Computed values

rev-vdW-DF2 predicts that the (100) surface of Ag2In3 [C2/m] (4.5 Å film) (remark: doubtful: it includes the strain energy of another functional's geometry) has a surface formation energy of 0.61 J m⁻².
BEEF-vdW predicts that the (110) surface of Ba5Ag [P4/mmm] (11.7 Å film) (remark: doubtful: it includes the strain energy of another functional's geometry) has a surface formation energy of 0.33 J m⁻².
r2SCAN+rVV10+SOC predicts that the (11-20) face of ZnInF6 [R-3] (d_slab = 7.9 Å) (remark: doubtful: it includes the strain energy of another functional's geometry) has a surface formation energy of 0.71 J m⁻².
LDA (VWN) gives the (111) face of Cu3Zn [Pm-3m] (d_slab = 6.3 Å) (remark: doubtful: it includes the strain energy of another functional's geometry) a surface formation energy of 1.63 J m⁻².
DFT (r2SCAN) predicts that the (110) surface of NiBiO4 [I41md] (9.5 Å film) has a surface formation energy of 0.85 J m⁻².
DFT (r2SCAN) predicts that the (010) surface of RbC [Pnma] (11.7 Å film) (remark: doubtful: it includes the strain energy of another functional's geometry) has a surface formation energy of 0.29 J m⁻².
HSEsol gives the (110) face of IrPdSi2 [Pmc21] (d_slab = 9.0 Å) (remark: doubtful: it includes the strain energy of another functional's geometry) a surface formation energy of 1.77 J m⁻².
hybrid DFT (HSE06) predicts that the (010) face of YSc5P6 [C2/m] (d_slab = 16.9 Å) (remark: doubtful: it includes the strain energy of another functional's geometry) has a surface formation energy of 1.70 J m⁻².